Calculated properties

We ran vdW-DF-cx on a Lu atom occupying a Hf lattice site (Lu_Hf) (site 1 of 2) in HfS₄Sn [#156] (1 in 6) and found that its theoretical widest band gap in the vicinity of the Fermi level is 0.471 eV and its theoretical highest occupied to lowest unoccupied eigenvalue gap is 0.000 eV.